Task: estimate the DFT-HSE06 result for P on Si's site next to interstitial C in 4H-SiC (P63mc) (4H polytype, charge +1, spin 1, on the hexagonal site of Si, about Cs symmetry, nucleus: C with 4 Si at 1.84 to 1.90 Å, 3.67 Å from the atom with the most spin, mean of 2 alike).
Answer: isotropic ¹³C hyperfine coupling a 13.8 MHz, axial ¹³C hyperfine coupling b (A∥ = a + 2b) 1.68 MHz, net spin on the atom (in its Voronoi cell) 0.033 electrons, net s spin on the atom (in its PAW sphere) 0.004 electrons and net p spin on the atom (in its PAW sphere) 0.015 electrons

Task: estimate the ωB97M(2)//PBE0-D3(BJ) result for the gas-phase reaction WO2I2 + H2 → WO2HI + HI (remark: not checked against measurements).
Answer: reaction enthalpy at 298 K 126.4 kJ/mol

Task: estimate the r2SCAN+rVV10 result for a slab model of the antipolar orthorhombic Pbca ZrO2 (211) surface (free-standing, 5 cation layers) (indexed on a 10.1 × 5.3 × 5.1 Å cell, bare) (remark: not checked against measurements; the k-mesh can miss a band edge).
Answer: ionisation energy (mean of both faces) 7.06 eV, electron affinity (mean of both faces) 3.06 eV and calculated band gap (counting any surface states) 4.00 eV

Task: estimate the DFT-PBEsol result for a free-standing [110] NW (diameter 0.93 nm) of cubic cobalt aluminide (Pm-3m) (24 atoms per repeat, as Al12Co12) (remark: this method missed its lab check on elements' work functions).
Answer: work function 4.31 eV

Q: What does HSE06 on r2SCAN geometries give for an O atom (bonded to 2 In, 1 Ga and 1 Zn; 2.90 Å from the defect) (the higher in coupling of 2 such) at an O vacancy holding one H (charge +1; as H on metal; the missing O was bonded to 2 In and 2 Zn; nearest metals Zn at 1.8 Å, Zn at 1.9 Å, In at 2.2 Å, In at 2.6 Å and Ga at 3.4 Å) in amorphous multicomponent oxide with In, Ga and Zn cations in a mole ratio of 2:1:2 (remark: such values missed their lab check; a learned potential made the glass)?
A: The quadrupole coupling C_Q of ¹⁷O is -1.85 MHz.

Q: What does DFT-r2SCAN give for the Zr-C pair (Zr on Cu's site and interstitial C) in Cu (Fm-3m) (108-site supercell, 2.10 Å apart, sharing 4 host neighbours, C beside 5 Cu)?
A: The shortest C-Cu distance is 1.87 Å.

Q: What does DFT-PBEsol give for C11b MoSi2 with Si substituted on Mo sites at the (112)[1-10] symmetric tilt grain boundary (one antisite atom per 0.82 nm²) (remark: not checked against measurements)?
A: The Rice-Wang change in the work of separation per antisite atom (negative if embrittling) (antisite atom at its most stable site on either fracture surface) is -1.87 eV.

Q: What does r2SCAN-D4/SMD//B3LYP-D4 give for the aqueous cleavage of the Si-Si bond of SiH2-Si on an edge of a ten-atom cage cut from silicon and capped with H, as on a (100) face (a cluster model of silicon) by water (3 further explicit waters, in pure water, direct path with no adduct) (remark: this method missed its lab check; rough, as its top isn't a saddle)?
A: The Gibbs energy barrier at 25 °C (largest rise from the reactants or any minimum reached first) is 120.3 kJ/mol and the log10 of the Eyring rate per bond in s⁻¹ (25 °C, in pure water) is -8.3.

Q: What does transition-state theory on r2SCAN+rVV10 give for the reaction [C2H5O]* + Ru(EtCp)2 → EtCp* + [C2H5O]Ru(EtCp) (Ru(EtCp)2 = bis(ethylcyclopentadienyl)ruthenium) at a full inhibitor layer of ethanol (bound by EtOH → C2H5O* + ½ H2; 5.9 per nm²), less one molecule per cell, on clean Mo(110) surface (1.54 nm² cell, gas at 10 Pa) (remark: not checked against measurements; a lower path may exist; from a constrained structure, not a true saddle; the final products' energy is unknown; the reference layer relaxed to a lower form; with estimated vibrations)?
A: The log10 of the net rate per site in s⁻¹, ignoring competing reactions (150 °C) is -43.6, the log10 of the net rate per site in s⁻¹, ignoring competing reactions (250 °C) is -35.5 and the log10 of the net rate per site in s⁻¹, ignoring competing reactions (350 °C) is -30.0.

Q: What does scalar-relativistic r2SCAN give for the Cr–I pair (neutral atoms, isolated) (lowest electronic state found, positive if the I end is positive)?
A: The dipole moment (2.2 Å apart) is -3.69 D.

Q: What does transition-state theory on ωB97M-V//r2SCAN+rVV10 give for the reaction Mo(CO)6 → Mo(CO)5* + CO at a full inhibitor layer of trichloro(propyl)silane (bound by Si(nPr)Cl3 + H* → SiC3H7Cl2* + HCl; 2.7 per nm²) on amorphous Al2O3 with 7.2 OH per nm² (1.11 nm² cell, gas at 10 Pa) (remark: not checked against measurements; a higher saddle may lie on the way; one patch of a glass that a learned potential made; the slab has a lower form; with estimated vibrations)?
A: The log10 of the net rate per site in s⁻¹, ignoring competing reactions (150 °C) is -33.4, the log10 of the net rate per site in s⁻¹, ignoring competing reactions (250 °C) is -27.1 and the log10 of the net rate per site in s⁻¹, ignoring competing reactions (350 °C) is -22.7.

Q: What does DFT-r2SCAN give for an O atom (bonded to 1 In and 3 Zn; 2.96 Å from the defect) at interstitial H (charge -1; as a hydroxyl; nearest metals Ga at 2.5 Å, In at 2.5 Å, In at 2.6 Å, In at 2.7 Å and Zn at 2.8 Å) in amorphous In-Ga-Zn oxide (In:Ga:Zn = 1:1:4) (remark: such values missed their lab check; a learned potential made the glass; it may ionize in a larger cell; metals trap two of the electrons, and in HSE06 such forms are almost never as stable as charge +1; includes a lasting rearrangement of the glass; the sign means little, as η is near 1)?
A: The quadrupole coupling C_Q of ¹⁷O is 1.20 MHz and the field-gradient asymmetry η is 0.99.